Simulation summary

Crystal & Space group & Case & Functional & Remark & Substitutional energy [eV] \\
\hline
NpSb & Fm-3m & Bi_Sb center, on 1 of 16 sublattice sites & PBEsol & - & 0.62 \\
2H-WTe2 & P63/mmc & Zr substituting for W, 1 in 8 & LDA & doubtful: it includes the strain energy of another functional's geometry & -1.48 \\
CuPdLaCa & Amm2 & Ba_La center, on 1 of 6 sublattice sites & PBEsol & - & 0.61 \\
γ2-Mn5Al8 & R3m & Ru substituting for Al (next to 8 Al and 3 Mn), 1 in 16 & PBEsol & doubtful & -0.44 \\